Calculated properties

bare β-Si3N4(0001), surface Si atom (bonded to 3 N, and to I of the adsorbate; 0.3 Å below the adsorbate-free surface's top heavy atom) beside reacted SiH2I2 (split into H2ISi (on N and Si) and I (on Si)), coverage 0.67 per nm²; HSE06 ΔSCF on r²SCAN+rVV10 geometries (remark: its lab check passed, but had no case like this; the surface is metastable, as it has a lower form; other products may be lower); Si 2p3/2 binding energy (referenced to the vacuum level of the adsorbate-free surface, calibrated to one measured line) 107.14 eV; Si 2p3/2 binding energy shift relative to the substrate peak 0.32 eV